DFT results

GGA-PBEsol gives the (11-20) face of rhombohedral B$_{2}$NP (R3m) (film 4.3 angstroms in thickness) a work function of 5.49 eV.

PET-OMat-S (machine-learned potential) predicts that orthorhombic Ti$_{2}$CSi (Pmn2$_{1}$) has a formation energy per atom of -0.53 eV atom⁻¹.